Simulation summary

[PBEsol] LiNbWO6 [P-421m], (100) surface, 9.4 Å film: calculated band gap = 3.0 eV
[HSE06] Y6RuIn2 [P31m], cadmium dopant on an indium site (Cd_In), 1 of 6 replaced (remark: doubtful: this method may have relaxed the cell to another structure than the given one): substitution energy = 0.6 eV
[LDA] ordered In0.5Ga0.5AlO3 [R-3], cadmium dopant on an indium site (Cd_In), 1 of 4 replaced (remark: doubtful: it includes the strain energy of another functional's geometry): substitution energy = 3.0 eV
[HSE06] NbNiSi [P4/nmm], (100)-oriented surface, slab thickness = 7.1 Å: density of states within about 0.2 eV of the Fermi level = 0.617 states/eV per atom
[PBEsol] Sc5ZrRh4 [P4/mmm]: density of states within about 0.4 eV of the Fermi level = 0.670 states/eV per atom
[LDA] MgLaCuGa [F-43m], neutral antisite lanthanum on the magnesium sublattice (La_Mg), 32-atom cell, μ_i = μ_i(pure element) (remark: doubtful: it includes the strain energy of another functional's geometry): defect formation energy = 0.6 eV
[r2SCAN+rVV10] V2CdCl6 [C2/m] (remark: not the ground state): mean spacing of the layers = 5.763 Å
[HSE06] In4Ga3As4Sb3 [Cm], neutral antimony vacancy (V_Sb) (site 2 of 3), calculated in a cell of 42 atoms: calculated gap between filled and empty levels = 0.000 eV
[r2SCAN+rVV10] VP2S6 [R3], sheet, 1 layer: energy of formation = -0.5 eV/atom
[PBEsol] Ba3TiFe2O9 [P-3m1], neutral lithium interstitial (Li_i), 30-atom cell, μ_i = μ_i(pure element): defect formation energy = -0.7 eV
[HLE16] CrPO5 [Cc], neutral O vacancy (site 2 of 5), 28-atom cell: net spin moment of the cell = 6 μB, largest spin moment on one atom = 3.236 μB
[PBEsol] K2Li2HfSe4 [C2/m], (010)-oriented surface, slab thickness = 4.0 Å: ionization energy = 4.8 eV